the gas-phase dissociative electron attachment e⁻ + ScCp → Sc + Cp⁻ was studied in ωB97M-V//ωB97X-D3(BJ) (remark: not checked against measurements), where its reaction threshold energy from thermochemistry at 0 K equals 1.64 eV. Within r²SCAN, Ru self-diffusion along the coincidence interface of Ru(0001) with Ti(0001) (matched at 16:13 surface cells, rotated by 13.9°, Ti strained by 2.2% and 2.2%) (remark: this method missed its lab check; an idealized interface; metastable, as the host can rebuild around the defect) is found to have a VFE of Ru of 2.04 eV and an energy of formation of a Ru self-interstitial of 0.27 eV.